{"compound": "zinc-blende SiC (3C, F-43m) with 3.12% V substitution on the Si sublattice (1.5×10²¹ dopants/cm³)", "system": "periodic array of neutral dopants, at the undoped r2SCAN lattice, site symmetry -42m, no spin-orbit coupling", "method": "r2SCAN meta-GGA", "remark": "not checked against measurements; another form is close in energy, and other methods may prefer it; one dopant per cell can't show mixed charge states", "number of free carriers per dopant in the host's bands": 0.00}
{"compound": "HfZrO4", "space_group": "Pc", "system": "Al on Hf's site next to Si on Hf's site, polar orthorhombic phase, Hf and Zr in alternate (001) planes, charge 0, spin 1/2, about C1 symmetry, nucleus: Si with 4 O at 1.67 to 1.70 Å, part of the defect, 2.86 Å from the atom with the most spin", "method": "DD-PBE0 on HSE06 geometries", "remark": "a lower, rearranged state exists; the isotropic part lacks core polarization", "isotropic ²⁹Si hyperfine coupling a [MHz]": 1.37, "axial ²⁹Si hyperfine coupling b (A∥ = a + 2b) [MHz]": -0.41}
{"compound": "SiH2I adsorbed on Si-terminated PtSi(011) (axes b < a < c) precovered with 4.4 PF3 per nm²", "system": "1.58 nm² cell", "method": "RPBE//rev-vdW-DF2", "remark": "the same calculation in rev-vdW-DF2 missed its lab check on clean surfaces; the surface itself rearranges; the layer rearranges into a higher form than its reference, and a lower one may exist; an adsorbed state may be short-lived; the layer has a lower arrangement that the search missed; the search may have missed a lower arrangement of the layer", "formation energy (against SiH4(g), HI(g) and H2(g)) [eV]": -0.03, "change in adsorption energy from the clean surface (positive if weaker) [eV]": 1.19}
{"compound": "a free-standing (111) film of 6 cation layers cut from polar orthorhombic (Pca21) ZrO2", "system": "polar axis c, with 1 × (OH⁻ added on the positive face and H⁺ added on the negative face) per 46 Å² cell", "method": "one-shot HSE06 on r2SCAN+rVV10 orbitals and geometries", "remark": "not checked against measurements; sensitive to the arrangement of H; the k-mesh can miss a band edge", "electron affinity (from the bulk band edge, polarization's positive face) [eV]": 2.02, "electron affinity (from the bulk band edge, polarization's negative face) [eV]": 1.58}
{"compound": "vapor-phase ligand metathesis of ScCl3 with Ga(CH3)3 giving Sc(CH3)Cl2 and Ga(CH3)2Cl", "method": "collision-limit rate theory on CCSD(T)//ωB97X-D3(BJ)", "remark": "not checked against measurements; no saddle was found, and the real rate may be far lower", "log10 of an upper bound on the rate constant in cm³ molecule⁻¹ s⁻¹ (100 °C, high-pressure limit)": -18.4, "log10 of an upper bound on the rate constant in cm³ molecule⁻¹ s⁻¹ (200 °C, high-pressure limit)": -16.2, "log10 of an upper bound on the rate constant in cm³ molecule⁻¹ s⁻¹ (300 °C, high-pressure limit)": -14.7, "log10 of an upper bound on the rate constant in cm³ molecule⁻¹ s⁻¹ (400 °C, high-pressure limit)": -13.7}
{"compound": "m-HfO2", "system": "V_O–S_O pair, in its lowest form at each charge", "method": "HSE06 hybrid DFT", "remark": "not checked against measurements", "lowest principal value of the elastic dipole (positive if it expands the crystal) (charge +2, Fermi level at the valence band top) [eV]": 6.4, "middle principal value of the elastic dipole (positive if it expands the crystal) (charge +2, Fermi level at the valence band top) [eV]": 11.9, "highest principal value of the elastic dipole (positive if it expands the crystal) (charge +2, Fermi level at the valence band top) [eV]": 16.3}
{"compound": "α-Al2O3", "space_group": "R-3c", "system": "H_i–Si_Al pair, net spin 1 μB at charge +1 and 0 μB at charge 0, in a metastable form at charge +1", "method": "HSE06 hybrid DFT", "remark": "one charge is never the lowest (negative U); such energies were too low in their lab check", "vertical emission energy if radiative (electron capture at charge +1) [eV]": 1.24, "vertical photoionization energy (electron release from charge 0) [eV]": 6.25, "vertical emission energy if radiative (hole capture at charge 0) [eV]": 1.86, "vertical photoionization energy (hole release from charge +1) [eV]": 6.88}
{"compound": "polar orthorhombic (Pca21) HfO2 with Y on 6.25% of the cation sites, Gd on 6.25% of the cation sites and compensating vacancies on 3.12% of the O sites", "system": "stress-free, one quasi-random Hf28Y2Gd2O62 cell, lowest unconstrained path found for polarization reversal in 32 formula units", "method": "r2SCAN meta-GGA", "remark": "not checked against measurements", "switching barrier [meV per formula unit]": 38.1}